Computed values

DFT-PBE predicts that Cu2GaAlO4 in P-3m1 has a unit-cell edge length a of 2.948 Å and a unit cell dimension c of 11.48 Å. DFT-PBEsol predicts that a substitutional Te impurity at the P site (next to 3 Cd and 1 Sn) in cadmium tin diphosphide in R3m, #160 (25% Te-doped) has a unit-cell edge length a of 4.331 Å, a unit cell dimension c of 20.76 Å, a mean dopant–neighbour distance over the 4 closest atoms of 2.810 Å and a ΔV/V (per-atom volumes) of 10.96 %. DFT-HSE06 gives a 2D form of MoSeTe in Pnma, #62 (2 ML) an E_vac − E_VBM of 5.32 eV. SevenNet-0 (machine-learned potential) predicts that FeNiGeSi in P21, #4 has an incompressibility of 150 GPa. DFT-PBE predicts that ordered In0.25Al0.75 in Pmmm, #47 has an average DOS within approximately ±0.4 eV of the Fermi level of 0.421 states/eV per atom. DFT-PBEsol predicts that a substitutional Zr impurity at the Hf site (next to 2 C and 4 N) in Hf4CN3 in Pm-3m, #221 (1 in every 16 substituted) has an average DOS within approximately ±0.4 eV of the Fermi level of 0.277 states/eV per atom. DFT-PBE gives the (0001) surface of Rb3Bi in P63/mmc (5.8 Å film) a calculated E_g^dir of 0.294 eV. DFT-PBEsol gives ordered Hf0.25Zr0.25Ti0.5O2 in P1, #1 a ρ_calc of 6.511 g/cm3, an average nearest-neighbor distance ⟨d_NN⟩ of 1.985 Å, a unit-cell edge length a of 4.946 Å, a unit-cell edge length b of 5.042 Å, a unit cell dimension c of 5.115 Å and an average distance between Hf and its 7 nearest neighbours of 2.114 Å. DFT-PBEsol predicts that a Th2Al(101) slab in I4/mcm, #140 (4.5 Å slab) has a work function Φ of 3.42 eV. PBE0@PBE predicts that a neutral Se-on-Te antisite in W2S2SeTe in P3m1 (24-atom cell) has a calculated maximum gap around the Fermi energy of 1.716 eV and a calculated E_LUMO − E_HOMO of 1.716 eV. PBE+D3(BJ) predicts that a neutral Mg vacancy in wurtzite MgO in P63mc (36-atom cell) has a net spin magnetization integrated over the cell of 2 Bohr magnetons and a largest single-site spin moment (m_max) of 0.402 Bohr magnetons. DFT-PBEsol predicts that ordered HfSi0.5Ge0.5O4 in Fmm2, #42 (remark: doubtful: the cell and its end members may not have kept one structure) has a formation energy referenced to the Fmmm phases of HfSiO4 and HfGeO4 of -1.042 meV atom⁻¹.